Simulation summary

MgRh2Si (001) surface (#63), 7.0-Å-thick slab
functional: DFT-r2SCAN
average distance from each atom to its closest neighbor: 2.388 Å
film thickness measured between the outermost atomic centers: 6.165 Å
minimum interatomic distance: 2.263 Å

Co4CuGa5 (110) surface (#123), 4.0-Å-thick slab
functional: r2SCAN+rVV10
net magnetization: 0.64 Bohr magnetons per atom

NbW2 (Fd-3m), Sc substituting for Nb, 1 in 8
functional: DFT-PBEsol
substitutional energy: -0.79 eV

HfPd6Ag (P4/mmm), Li substituting for Pd (next to 4 Ag and 8 Pd), 1 in 24
functional: DFT-PBEsol
substitutional energy: -0.58 eV